DFT results

P on Cl's site in free-standing monolayer ZrNCl (β) / HSE06 (remark: a further charge may be stable) / equilibrium charge state at midgap 1 e / q_max (stable charge states) 2 e / q_min (stable charge states) -1 e
cesium ad-atom on a single freestanding sheet of 2H-phase MoS2 / dielectric-dependent range-separated hybrid r2SCAN (remark: a further charge may be stable) / equilibrium charge state at midgap 1 e / q_max (stable charge states) 1 e / q_min (stable charge states) 0.00 e
As on Se's site in free-standing monolayer 1T-HfSe2 / HSE06 / equilibrium charge state at midgap -1 e / q_max (stable charge states) 1 e / q_min (stable charge states) -1 e
single-atom F adsorbate on free-standing monolayer 2H-WSe2 at −2% biaxial strain / dielectric-dependent range-separated hybrid r2SCAN / equilibrium charge state at midgap -1 e / q_max (stable charge states) 1 e / q_min (stable charge states) -1 e
OH on S's site in free-standing monolayer GeS (puckered) / dielectric-dependent range-separated hybrid r2SCAN / equilibrium charge state at midgap 0.00 e / q_max (stable charge states) 1 e / q_min (stable charge states) -1 e
H interstitial inside the layer of free-standing monolayer 1T-ZrSe2 / rev-vdW-DF2 (remark: a further charge may be stable) / equilibrium charge state at midgap -1 e